Formula & System & Functional & Remark & Result \\
\hline
AlAs (110) surface, otherwise clean & reaction C2H5* → H* + C2H4(g) (β-hydride elimination; the group's β H atom goes to a surface As atom that is bonded to its site) at two bonded surface atoms (Al-C2H5 and bare As), 1.36 nm² cell & transition-state theory on HSE06-D3(BJ)//r2SCAN+rVV10 & not checked against measurements; the products lie above the transition state & log10 of the rate constant in s⁻¹ at 400 °C 3.0; log10 of the rate constant in s⁻¹ at 550 °C 4.8; log10 of the rate constant in s⁻¹ at 700 °C 6.0 \\
splitting of CH₃NCH* into CH₃N* and CH* on the RuAl(100) surface with aluminum as the outermost layer & - & optB88-vdW//rev-vdW-DF2 & not checked against measurements & ΔE of reaction with adsorbates at infinite separation 0.68 eV \\
molecule of H₂ occupying an interstice of the amorphous InGaZnO₄ network & mean over sites beside voids & DD-PBE0 + transition-state theory with r2SCAN prefactors & a learned potential made the glass; not checked against measurements & log10 of the lowest-barrier reaction rate (per second) from H₂ to metal-bound H and hydroxyl at 100 °C in charge state 0 6.0; log10 of the lowest-barrier reaction rate (per second) from H₂ to metal-bound H and hydroxyl at 250 °C in charge state 0 7.7; log10 of the lowest-barrier reaction rate (per second) from H₂ to metal-bound H and hydroxyl at 400 °C in charge state 0 8.7 \\
free sheet of graphene & one impact of a neutral 35 eV Ar atom, incident along the normal, aimed at a point 0.1 Å from the middle of the widest gap between the top atoms, on a line that passes 1.32 Å from C at the top and 1.36 Å from C at the top, slab at 0 K & r2SCAN molecular dynamics & one trajectory, not a mean & maximum Ar penetration depth (measured from the highest target atom, negative above it) -0.54 angstrom; shortest distance reached between the projectile and any carbon atom 1.82 angstrom; maximum E_recoil over all C atoms of the slab 2.92 eV \\
12.5% Ce-substituted monoclinic HfO₂, P21/c, with dopant layers occupying successive neighbouring cation planes perpendicular to c of the polar phase & stress-free, Hf28Ce4O64 cell & HSE & not checked against measurements & one third of the trace of the optical dielectric tensor 4.40 \\
the aqueous cleavage of the Ge-H bond of GeH(GeH3)2-H (a cluster model of germanium) by water & no further explicit waters, etchant at 1 mol/L, direct path with no adduct & B3LYP-D4/C-PCM & this method missed its lab check; ωB97M-V's barriers for Ge and SiGe are far above those from measured etch rates & Gibbs free energy increase at 25 °C between the two points that define the ωB97M-V barrier 217.2 kJ/mol \\
InP (F-43m) at 6.25% Sn occupancy of the In site (1.2×10²¹ Sn atoms per cm³) & periodic array of neutral dopants, at the undoped r2SCAN+rVV10 lattice, no spin-orbit coupling & r²SCAN & the same calculation in HSE06 missed its lab check & Moss–Burstein shift from rigid-band filling of the pure host to the same electron concentration 1.125 eV; optical effective mass of the undoped host in the rigid-band approximation at the same electron concentration 0.301 m_0; unscreened plasmon energy of the undoped host at matched electron density in the rigid-band approximation (RBA) 2.37 eV \\
reaction ZnCl(NC₄H₈)(g) + e⁻ → ZnCl⁺(g) + NC₄H₈(g) + 2e⁻ & ligand: pyrrolidino & PBE0-D3(BJ)//ωB97X-D3(BJ) & not checked against measurements & 0 K thermochemical limit for the reaction 11.61 eV \\